Relaxed structures from a DFT study of interstitial O near the interface of amorphous HfO2 on amorphous InGaZn4O7

They can include metastable forms and reference structures, such as a clean host or a free molecule. Learned potentials proposed many of the starting structures, and made any amorphous part.

A periodic cell (Ga11Hf40In11O158Zn44), relaxed in HSE06:
264
Lattice="11 0 0 0 11 0 0 0 26.5684" pbc="T T T"
O 4.379 8.597 0.156
O 10.946 7.098 0.55
O 2.935 6.469 0.672
In 1.464 2.505 0.85
O 6.771 8.944 0.905
O 9.723 9.47 0.864
Zn 0.176 10.751 1.038
Zn 7.341 7.079 1.103
Zn 5.99 1.729 1.341
O 6.161 5.533 1.317
O 1.27 4.463 1.465
Zn 2.857 8.361 1.464
O 5.151 10.95 1.514
O 1.866 9.963 1.581
In 7.999 10.465 1.568
O 10.87 1.55 2.002
Zn 4.411 5.993 1.98
Zn 3.336 0.079 2.196
Zn 10.171 7.896 2.183
O 7.856 1.383 2.282
O 2.625 1.91 2.51
O 5.481 3.18 2.494
Zn 5.525 9.115 2.493
O 8.92 4.09 2.719
Zn 6.955 4.356 2.68
Ga 9.316 2.325 2.793
O 8.438 7.212 2.779
O 4.231 7.755 2.902
Zn 1.506 5.222 3.169
O 3.444 5.324 3.634
O 7.059 9.907 3.558
Zn 0.988 1.684 3.663
In 3.923 3.116 3.727
O 0.119 6.49 3.686
O 10.255 9.156 3.924
O 4.011 10.589 4.04
In 9.034 5.692 4.145
Zn 5.849 0.183 4.409
O 1.277 3.579 4.449
Zn 8.226 8.648 4.424
O 9.946 1.832 4.519
O 7.071 4.892 4.602
Ga 3.611 7 4.624
O 2.198 8.331 4.588
Ga 0.406 7.954 4.78
Zn 10.163 10.913 4.793
O 5.232 2.016 5.025
O 1.285 0.279 5.093
O 2.401 2.979 5.194
Ga 2.747 10.015 5.174
Zn 6.49 3.361 5.538
O 8.252 7.197 5.684
O 5.028 7.364 5.732
O 9.957 4.984 5.918
Zn 9.609 3.034 6.127
Zn 0.917 4.837 6.05
Zn 6.516 6.138 6.094
O 8.947 10.399 6.186
O 2.383 6.09 6.277
O 6.052 10.811 6.415
Ga 1.343 1.509 6.56
O 0.098 7.927 6.582
Zn 4.753 1.32 6.763
O 7.818 2.412 6.786
Zn 5.365 8.967 6.773
O 5.385 4.502 6.901
O 3.288 9.49 6.894
Ga 7.718 0.495 6.973
O 0.434 3.045 6.992
O 2.942 1.147 7.406
In 9.43 6.627 7.359
Zn 10.317 9.608 7.411
Zn 3.71 5.269 7.484
Zn 2.03 7.69 7.561
O 0.272 0.356 7.652
O 7.628 5.553 8.026
O 6.353 8.35 8.387
O 5.282 2.04 8.516
In 6.601 3.683 8.455
Ga 2.648 10.501 8.453
O 10.683 5.611 8.742
O 7.714 0.276 8.78
Zn 0.642 3.917 8.773
O 9.421 8.424 8.756
O 1.448 9.12 8.831
O 2.621 4.163 8.915
O 3.504 6.91 8.86
Zn 3.354 2.369 9.205
Ga 0.266 0.959 9.392
Zn 4.635 8.379 9.487
Zn 5.748 0.539 9.627
In 6.732 6.482 9.643
O 4.184 10.269 9.597
O 2.06 0.809 9.833
O 10.68 2.605 9.828
In 7.726 9.361 9.803
O 5.357 4.916 10.054
In 10.96 8.972 10.315
Zn 8.266 1.377 10.438
O 7.378 3.148 10.428
O 10.148 10.903 10.359
In 3.314 5.529 10.459
Ga 10.279 5.957 10.474
O 8.435 6.15 10.897
O 6.064 8.016 10.883
O 4.085 2.109 11.048
O 0.524 7.153 11.088
O 6.914 10.997 11.104
Zn 5.577 3.364 11.379
In 3.329 0.005 11.526
O 8.948 8.894 11.492
Zn 8.438 4.296 11.646
O 10.432 4.578 11.713
Zn 10.77 2.639 11.774
O 1.599 9.827 11.937
O 2.309 4.623 12.085
O 3.711 6.938 12.066
Zn 2.06 7.977 12.18
Zn 9.439 10.648 12.228
O 9.085 1.615 12.299
Zn 2.75 2.689 12.402
Zn 8.303 7.42 12.558
Ga 5.162 7.971 12.588
O 4.702 9.761 12.594
Zn 6.37 10.798 12.945
O 1.022 1.854 12.981
Zn 0.558 5.466 13.08
O 5.145 4.029 13.183
O 6.543 7.047 13.429
O 3.714 0.961 13.457
O 8.184 4.116 13.568
Zn 3.48 5.118 13.639
Zn 1.048 10.882 13.7
O 6.538 1.633 13.788
O 1.392 7.137 13.785
Ga 8.265 2.287 13.863
O 9.547 6.678 13.895
O 10.202 9.99 13.876
Zn 6.493 5.104 13.978
Zn 10.745 8.139 14.338
O 7.162 9.603 14.288
O 2.95 3.216 14.41
O 10.927 4.283 14.645
Zn 4.066 10.279 14.605
Hf 4.802 2.248 14.682
O 4.51 8.213 14.722
O 2.18 9.739 14.903
Hf 1.131 2.705 14.988
O 9.294 1.538 15.186
Hf 9.275 5.273 15.357
Hf 2.573 7.727 15.43
Hf 8.738 10.341 15.373
O 3.095 5.769 15.454
Hf 6.504 7.857 15.53
O 0.968 0.871 15.603
O 7.263 5.906 15.621
O 4.767 0.699 16.018
O 5.092 3.777 16.047
O 8.466 8.36 16.112
O 8.19 3.775 16.242
O 0.639 7.959 16.164
O 7.532 0.468 16.555
O 10.241 10.01 16.622
O 1.82 3.322 16.815
Hf 1.298 10.283 16.869
O 5.378 6.573 17.02
O 5.865 9.107 17.009
Hf 3.377 4.635 17.13
O 9.813 6.038 17.142
Hf 8.724 2.077 17.225
O 2.895 8.768 17.2
Hf 6.586 4.714 17.377
Hf 10.082 8.049 17.462
Hf 5.841 0.072 17.667
O 1.927 0.705 18.081
O 10.238 3.513 18.061
Hf 4.471 7.925 18.192
O 10.136 1.037 18.304
O 7.231 2.851 18.329
O 2.975 6.223 18.331
Hf 0.895 2.308 18.516
O 4.874 4.256 18.504
O 0.308 9.397 18.647
O 7.668 5.799 18.749
O 8.738 8.655 18.924
O 7.481 0.272 19.015
O 4.729 9.875 18.968
O 5.081 1.479 19.216
O 2.309 3.792 19.219
Hf 9.535 5.088 19.195
O 0.311 6.865 19.358
Hf 9.349 10.597 19.567
O 5.625 7.421 19.843
Hf 4.174 3.218 20.091
Hf 1.844 5.668 20.091
Hf 7.189 1.965 20.314
Hf 7.65 7.681 20.305
O 8.635 3.613 20.38
Hf 1.051 8.746 20.37
O 0.614 1.987 20.52
O 2.744 7.558 20.64
O 2.382 10.292 20.553
Hf 4.34 10.955 20.556
O 10.929 4.663 20.731
O 8.965 1.101 20.852
O 8.973 6.389 20.929
O 5.886 3.394 21.11
O 10.863 10.319 21.056
O 3.312 1.648 21.175
O 3.565 4.983 21.192
O 8.341 9.496 21.291
O 6.143 0.497 21.432
Hf 9.995 2.714 21.572
Hf 4.678 7.372 21.677
Hf 1.564 0.689 21.823
O 4.691 9.43 21.901
O 10.939 7.969 22.073
O 6.694 7.974 22.17
O 1.393 5.926 22.317
Hf 10.216 5.871 22.455
O 5.732 5.869 22.65
O 7.839 2.51 22.675
Hf 6.564 10.03 22.732
Hf 9.857 9.838 22.841
O 10.836 1.143 22.94
O 1.742 3.269 22.996
Hf 6.536 4.053 22.967
O 1.641 9.702 22.991
Hf 2.966 4.689 23.147
O 10.291 3.922 23.193
O 8.266 5.473 23.426
O 3.55 7.24 23.366
Hf 1.523 7.697 23.459
O 4.619 3.469 23.629
O 8.265 10.86 23.572
O 2.346 0.984 23.765
O 8.818 8.25 23.792
Hf 7.095 7.055 24.097
O 5.721 0.562 24.226
Hf 0.54 2.451 24.484
O 10.958 6.699 24.481
O 6.027 8.861 24.512
Hf 7.747 1.494 24.648
O 10.784 9.634 24.718
Hf 4.05 1.865 24.837
Zn 9.134 4.118 24.886
O 2.464 5.655 24.882
O 7.178 3.566 24.964
Hf 1.834 10.418 24.97
O 9.534 2.076 25.098
O 5.581 6.103 25.26
O 2.15 8.403 25.274
Hf 3.895 7.149 25.483
O 2.394 2.869 25.608
Hf 9.844 8.072 25.637
O 10.984 4.082 25.734
O 3.654 10.997 25.735
O 8.188 6.97 25.906
O 0.819 0.85 26.044
Hf 5.541 10.159 26.068
O 7.253 0.39 26.331
O 5.114 2.571 26.341
Zn 5.893 4.381 26.261
Hf 1.078 5.624 26.395

A periodic cell (Ga11Hf40In11O158Zn44, charge -1, net moment 1 μB), relaxed in HSE06:
264
Lattice="11 0 0 0 11 0 0 0 26.5684" pbc="T T T"
O 4.385 8.609 0.132
O 10.944 7.11 0.536
O 2.949 6.467 0.652
In 1.504 2.493 0.892
O 6.758 8.957 0.926
O 9.719 9.489 0.882
Zn 7.338 7.09 1.117
Zn 0.174 10.769 1.072
O 6.162 5.535 1.305
O 1.283 4.47 1.414
Zn 5.848 1.803 1.481
Zn 2.882 8.358 1.466
O 1.885 9.964 1.525
O 5.156 10.973 1.522
In 7.981 10.496 1.575
O 10.853 1.57 2.007
Zn 4.402 5.95 1.999
Zn 3.332 0.059 2.245
Zn 10.171 7.909 2.194
O 7.789 1.433 2.256
Zn 5.54 9.113 2.532
O 2.625 1.874 2.562
O 5.293 3.29 2.562
O 8.861 4.097 2.691
Zn 6.882 4.344 2.701
Ga 9.28 2.337 2.775
O 8.432 7.233 2.776
O 4.237 7.756 2.881
Zn 1.46 5.245 3.127
O 3.415 5.376 3.648
O 0.092 6.542 3.635
O 7.087 9.919 3.565
Zn 0.936 1.812 3.716
In 3.76 3.152 3.885
O 10.277 9.191 3.948
In 9.012 5.7 4.123
O 4.036 10.52 4.053
O 1.286 3.652 4.277
Zn 5.866 0.16 4.428
O 9.903 1.833 4.502
Zn 8.267 8.693 4.479
O 7.069 4.882 4.604
Ga 3.608 7.019 4.626
O 2.195 8.34 4.594
Ga 0.406 7.952 4.786
Zn 10.223 10.938 4.851
O 5.267 1.959 4.991
O 1.349 0.349 5.105
Ga 2.754 10.014 5.206
Zn 6.509 3.312 5.496
O 8.241 7.197 5.68
O 5.049 7.38 5.699
O 2.792 3.021 5.764
Zn 0.921 4.737 5.892
O 9.944 4.979 5.881
Zn 9.591 3.028 6.114
Zn 6.489 6.117 6.088
O 8.986 10.369 6.212
O 2.37 6.041 6.28
O 6.066 10.781 6.439
Ga 1.453 1.578 6.577
O 0.102 7.887 6.581
Zn 4.761 1.317 6.75
O 7.822 2.385 6.785
O 5.392 4.419 6.834
Zn 5.348 8.945 6.799
O 3.288 9.446 6.915
Ga 7.738 0.465 6.975
O 0.399 3.037 6.963
Zn 3.502 4.652 7.08
In 9.434 6.612 7.332
Zn 10.414 9.585 7.45
O 2.984 1.063 7.49
O 0.298 0.396 7.625
Zn 2.067 7.588 7.606
O 7.595 5.548 8
In 6.592 3.673 8.431
O 6.33 8.347 8.428
O 5.29 2.03 8.518
Ga 2.63 10.45 8.477
Zn 0.602 3.905 8.725
O 10.654 5.595 8.744
O 7.717 0.265 8.786
O 2.607 4.081 8.842
O 9.42 8.401 8.768
O 1.337 9.139 8.77
O 3.353 7.088 9.077
Zn 3.344 2.297 9.226
Ga 0.253 0.947 9.372
Zn 5.755 0.524 9.618
In 6.71 6.48 9.627
Zn 4.636 8.404 9.577
O 4.171 10.284 9.63
O 10.664 2.594 9.816
In 7.746 9.351 9.798
O 2.029 0.778 9.883
O 5.346 4.904 10.025
In 10.957 8.961 10.345
Zn 8.268 1.375 10.426
O 7.373 3.143 10.421
In 3.299 5.497 10.362
O 10.135 10.897 10.358
Ga 10.253 5.946 10.469
O 8.41 6.138 10.896
O 6.076 7.99 10.927
O 4.085 2.098 11.061
O 0.49 7.131 11.119
O 6.919 10.986 11.106
Zn 5.572 3.367 11.358
O 8.947 8.887 11.507
In 3.313 10.994 11.543
Zn 8.42 4.284 11.646
O 10.41 4.565 11.712
Zn 10.77 2.629 11.757
O 1.602 9.769 11.936
O 2.293 4.611 12.004
O 3.738 6.846 12.164
Zn 2.089 7.914 12.151
Zn 9.422 10.65 12.225
O 9.081 1.615 12.298
Zn 2.736 2.703 12.375
Zn 8.287 7.406 12.551
Ga 5.16 7.949 12.617
O 4.694 9.74 12.6
Zn 6.364 10.782 12.938
O 1.021 1.843 12.973
Zn 0.552 5.469 13.049
O 5.156 4.018 13.171
O 3.703 0.946 13.471
Zn 3.497 5.178 13.547
O 6.547 7.039 13.465
O 8.181 4.112 13.577
Zn 1.046 10.874 13.694
O 6.535 1.621 13.787
O 1.39 7.128 13.782
Ga 8.26 2.28 13.859
O 9.54 6.677 13.895
O 10.202 9.992 13.873
Zn 6.486 5.092 13.997
Zn 10.749 8.137 14.319
O 7.161 9.603 14.295
O 2.953 3.241 14.369
O 10.935 4.283 14.635
Zn 4.072 10.278 14.618
Hf 4.797 2.256 14.659
O 4.516 8.228 14.749
O 2.177 9.74 14.902
Hf 1.148 2.713 14.971
O 9.287 1.532 15.185
Hf 9.282 5.269 15.35
O 3.113 5.773 15.423
Hf 2.573 7.723 15.423
Hf 8.739 10.34 15.371
Hf 6.511 7.853 15.543
O 0.974 0.882 15.6
O 7.272 5.902 15.636
O 4.772 0.714 16.021
O 5.105 3.781 16.031
O 8.47 8.362 16.119
O 8.2 3.772 16.245
O 0.64 7.957 16.157
O 7.538 0.463 16.562
O 10.248 10.011 16.617
O 1.844 3.324 16.801
Hf 1.302 10.29 16.861
O 5.38 6.576 17.022
O 5.871 9.111 17.021
Hf 3.393 4.646 17.096
O 9.821 6.039 17.136
Hf 8.729 2.075 17.224
O 2.894 8.773 17.197
Hf 6.597 4.714 17.378
Hf 10.093 8.05 17.461
Hf 5.842 0.081 17.666
O 1.935 0.709 18.077
O 10.252 3.517 18.052
Hf 4.469 7.934 18.19
O 10.143 1.04 18.303
O 7.235 2.852 18.328
O 2.975 6.225 18.31
Hf 0.906 2.313 18.511
O 4.877 4.261 18.491
O 0.315 9.406 18.645
O 7.676 5.801 18.745
O 8.746 8.662 18.92
O 7.484 0.281 19.02
O 4.721 9.887 18.967
O 5.082 1.487 19.213
O 2.309 3.795 19.216
Hf 9.547 5.095 19.186
O 0.312 6.874 19.341
Hf 9.352 10.604 19.57
O 5.636 7.435 19.837
Hf 4.178 3.226 20.079
Hf 1.849 5.676 20.075
Hf 7.197 1.977 20.322
Hf 7.659 7.693 20.305
O 8.649 3.62 20.365
Hf 1.059 8.76 20.366
O 0.625 1.993 20.517
O 2.757 7.569 20.614
O 2.388 10.304 20.565
Hf 4.345 10.968 20.558
O 10.943 4.674 20.716
O 8.974 1.111 20.851
O 8.981 6.397 20.924
O 5.886 3.407 21.104
O 10.871 10.333 21.055
O 3.32 1.661 21.179
O 3.564 4.989 21.179
O 8.35 9.504 21.284
O 6.147 0.51 21.431
Hf 10.006 2.725 21.566
Hf 4.686 7.385 21.671
Hf 1.573 0.703 21.838
O 4.7 9.443 21.898
O 10.951 7.984 22.061
O 6.7 7.987 22.167
O 1.4 5.941 22.303
Hf 10.224 5.886 22.453
O 5.734 5.878 22.63
O 7.841 2.531 22.655
Hf 6.574 10.042 22.733
Hf 9.872 9.855 22.846
O 10.843 1.159 22.941
O 1.743 3.273 23.005
Hf 6.537 4.065 22.965
O 1.635 9.72 23.007
Hf 2.967 4.695 23.135
O 10.29 3.942 23.173
O 8.267 5.491 23.426
O 3.557 7.262 23.357
Hf 1.53 7.71 23.457
O 8.276 10.889 23.544
O 4.62 3.483 23.635
O 2.354 0.992 23.782
O 8.824 8.274 23.789
Hf 7.103 7.076 24.099
O 5.728 0.587 24.223
Hf 0.545 2.458 24.506
O 10.954 6.724 24.464
O 6.043 8.886 24.506
Hf 7.748 1.495 24.658
O 10.781 9.661 24.73
Hf 4.059 1.879 24.856
Zn 9.136 4.13 24.869
O 2.461 5.669 24.856
O 7.182 3.571 24.954
Hf 1.843 10.428 24.998
O 9.539 2.091 25.092
O 5.589 6.11 25.242
O 2.148 8.406 25.273
Hf 3.901 7.155 25.48
O 2.402 2.876 25.63
Hf 9.844 8.1 25.648
O 3.667 0.016 25.741
O 10.979 4.113 25.696
O 8.181 7.005 25.907
O 0.824 0.866 26.058
Hf 5.556 10.174 26.083
O 7.307 0.333 26.285
Zn 5.911 4.391 26.26
O 5.138 2.573 26.364
Hf 1.08 5.64 26.374

A periodic cell (Ga11Hf40In11O158Zn44, charge -2), relaxed in HSE06:
264
Lattice="11 0 0 0 11 0 0 0 26.5684" pbc="T T T"
O 4.384 8.61 0.104
O 10.934 7.12 0.522
O 2.952 6.452 0.628
In 1.519 2.49 0.907
O 9.7 9.501 0.898
O 6.737 8.966 0.953
Zn 7.325 7.093 1.126
Zn 0.16 10.779 1.091
O 6.151 5.536 1.284
O 1.274 4.475 1.355
Zn 2.9 8.344 1.464
O 1.891 9.953 1.454
O 5.157 10.992 1.534
Zn 5.721 1.859 1.584
In 7.954 10.511 1.608
O 10.816 1.574 1.993
Zn 4.378 5.883 2.015
Zn 10.139 7.927 2.202
Zn 3.321 0.029 2.268
O 7.732 1.454 2.266
O 2.61 1.829 2.555
O 5.128 3.406 2.566
Zn 5.557 9.091 2.595
O 8.81 4.09 2.689
Zn 6.819 4.338 2.71
O 8.422 7.221 2.747
Ga 9.245 2.337 2.777
O 4.235 7.746 2.86
Zn 1.39 5.249 3.079
O 0.067 6.585 3.6
O 7.093 9.913 3.6
Zn 0.896 1.856 3.711
O 3.359 5.42 3.655
In 3.617 3.192 3.976
O 10.279 9.232 3.981
In 8.994 5.721 4.102
O 4.041 10.492 4.069
O 1.338 3.665 4.168
Zn 5.871 0.168 4.449
O 9.892 1.837 4.502
O 7.057 4.922 4.583
Ga 3.593 7.026 4.625
O 2.186 8.349 4.584
Zn 8.305 8.829 4.663
Ga 0.399 7.964 4.778
O 5.37 1.979 4.889
Zn 10.291 10.971 4.926
O 1.387 0.375 5.118
Ga 2.757 10.006 5.234
Zn 6.537 3.341 5.482
O 8.24 7.209 5.701
O 5.049 7.423 5.669
Zn 0.983 4.686 5.795
O 9.974 4.983 5.842
O 3.078 2.875 5.998
Zn 9.63 3.034 6.11
Zn 6.474 6.154 6.055
O 8.943 10.35 6.188
O 2.398 6.009 6.287
O 6.019 10.815 6.459
Ga 1.583 1.627 6.574
O 0.103 7.887 6.576
Zn 4.64 1.548 6.657
O 7.851 2.398 6.789
O 5.464 4.483 6.843
Zn 5.333 8.979 6.792
O 0.459 3.05 6.926
O 3.256 9.366 6.933
Ga 7.697 0.48 6.953
Zn 3.527 4.563 7.062
In 9.464 6.585 7.319
Zn 10.428 9.585 7.464
O 0.269 0.415 7.587
O 2.988 0.947 7.577
Zn 2.081 7.556 7.588
O 7.678 5.522 8.055
In 6.638 3.666 8.415
O 6.326 8.334 8.42
O 5.288 2.061 8.49
Ga 2.627 10.383 8.513
Zn 0.632 3.906 8.697
O 10.694 5.601 8.749
O 7.712 0.262 8.766
O 9.416 8.403 8.772
O 1.299 9.121 8.779
O 2.626 4.057 8.875
O 3.318 7.099 9.119
Zn 3.335 2.252 9.228
Ga 0.251 0.936 9.34
Zn 5.742 0.508 9.529
In 6.738 6.469 9.624
Zn 4.649 8.375 9.572
O 4.173 10.252 9.656
O 10.683 2.594 9.789
In 7.741 9.352 9.785
O 2.004 0.748 9.931
O 5.363 4.911 10.041
Zn 8.252 1.355 10.419
O 7.382 3.133 10.425
In 3.312 5.475 10.357
In 10.934 8.954 10.357
O 10.123 10.904 10.352
Ga 10.262 5.929 10.467
O 8.425 6.133 10.916
O 6.092 7.977 10.925
O 4.081 2.089 11.068
O 6.887 10.984 11.075
O 0.465 7.13 11.155
Zn 5.572 3.354 11.341
O 8.933 8.899 11.512
In 3.316 10.982 11.549
Zn 8.429 4.271 11.643
Zn 10.779 2.608 11.724
O 10.417 4.546 11.711
O 2.292 4.612 12.015
O 1.603 9.752 11.956
Zn 2.092 7.896 12.145
O 3.746 6.834 12.179
Zn 9.434 10.654 12.225
O 9.079 1.61 12.294
Zn 2.728 2.699 12.363
Zn 8.292 7.404 12.548
Ga 5.17 7.939 12.602
O 4.697 9.725 12.614
Zn 6.371 10.773 12.915
O 1.016 1.839 12.971
Zn 0.568 5.457 13.037
O 5.162 4.006 13.169
O 3.703 0.932 13.48
Zn 3.506 5.172 13.549
O 6.548 7.038 13.469
O 8.186 4.108 13.579
Zn 1.056 10.863 13.69
O 6.538 1.61 13.785
O 1.396 7.12 13.79
Ga 8.262 2.275 13.854
O 9.536 6.68 13.904
O 10.205 9.987 13.875
Zn 6.49 5.089 13.987
Zn 10.757 8.131 14.313
O 7.161 9.604 14.294
O 2.953 3.233 14.362
O 10.94 4.282 14.636
Zn 4.082 10.267 14.621
Hf 4.798 2.25 14.651
O 4.516 8.223 14.774
O 2.183 9.736 14.912
Hf 1.147 2.705 14.962
O 9.286 1.529 15.184
Hf 9.284 5.264 15.344
O 3.116 5.765 15.427
Hf 2.577 7.716 15.427
Hf 8.739 10.336 15.369
Hf 6.51 7.849 15.545
O 0.973 0.877 15.598
O 7.27 5.896 15.632
O 4.778 0.713 16.024
O 5.1 3.772 16.033
O 8.468 8.362 16.122
O 8.2 3.769 16.244
O 0.642 7.958 16.16
O 7.542 0.458 16.565
O 10.248 10.008 16.617
O 1.844 3.314 16.794
Hf 1.302 10.285 16.858
O 5.388 6.576 17.025
O 5.875 9.111 17.028
Hf 3.391 4.636 17.098
O 9.822 6.038 17.13
Hf 8.729 2.072 17.223
O 2.892 8.77 17.206
Hf 6.597 4.71 17.374
Hf 10.094 8.048 17.462
Hf 5.844 0.081 17.67
O 10.255 3.515 18.043
O 1.936 0.703 18.075
Hf 4.473 7.935 18.19
O 10.143 1.04 18.303
O 7.233 2.846 18.326
O 2.977 6.221 18.308
Hf 0.906 2.308 18.508
O 4.878 4.261 18.49
O 0.313 9.408 18.647
O 7.678 5.792 18.737
O 8.745 8.662 18.919
O 7.483 0.281 19.026
O 4.716 9.89 18.968
O 5.078 1.486 19.21
O 2.311 3.794 19.203
Hf 9.55 5.096 19.177
O 0.309 6.875 19.327
Hf 9.353 10.603 19.575
O 5.641 7.444 19.836
Hf 4.178 3.224 20.076
Hf 1.845 5.675 20.069
Hf 7.2 1.981 20.329
Hf 7.662 7.702 20.313
O 8.657 3.619 20.353
Hf 1.062 8.766 20.367
O 0.631 1.991 20.513
O 2.757 7.568 20.613
O 2.389 10.306 20.582
Hf 4.346 10.971 20.561
O 10.949 4.675 20.701
O 8.978 1.114 20.849
O 8.98 6.397 20.92
O 5.883 3.412 21.1
O 10.874 10.338 21.056
O 3.323 1.665 21.182
O 3.55 4.973 21.178
O 8.355 9.507 21.281
O 6.146 0.518 21.433
Hf 10.012 2.73 21.56
Hf 4.688 7.392 21.672
Hf 1.575 0.711 21.855
O 4.705 9.451 21.898
O 10.958 7.986 22.05
O 6.701 7.998 22.17
O 1.398 5.935 22.296
Hf 10.218 5.896 22.458
O 7.837 2.545 22.64
O 5.737 5.88 22.602
Hf 6.577 10.052 22.742
O 10.838 1.159 22.942
Hf 9.886 9.864 22.857
O 1.721 3.24 22.982
Hf 6.529 4.069 22.968
O 1.611 9.724 23.024
Hf 2.941 4.665 23.125
O 10.28 3.954 23.154
O 8.262 5.5 23.431
O 3.567 7.29 23.356
Hf 1.537 7.706 23.454
O 8.282 10.904 23.531
O 4.609 3.482 23.632
O 2.357 0.979 23.795
O 8.834 8.283 23.78
Hf 7.105 7.091 24.102
O 5.734 0.601 24.223
O 10.945 6.738 24.45
Hf 0.536 2.451 24.519
O 6.064 8.906 24.508
Hf 7.741 1.489 24.672
O 2.45 5.677 24.819
O 10.768 9.687 24.752
Hf 4.06 1.88 24.87
O 7.175 3.566 24.949
Zn 9.128 4.132 24.856
Hf 1.844 10.423 25.03
O 9.536 2.097 25.089
O 5.591 6.105 25.215
O 2.133 8.393 25.274
Hf 3.903 7.146 25.476
O 2.397 2.883 25.62
O 3.674 0.022 25.749
O 10.971 4.132 25.655
Hf 9.836 8.12 25.66
O 8.167 7.036 25.905
O 0.823 0.878 26.062
Hf 5.562 10.179 26.11
O 7.338 0.302 26.271
Zn 5.915 4.388 26.262
Hf 1.071 5.657 26.346
O 5.138 2.57 26.378
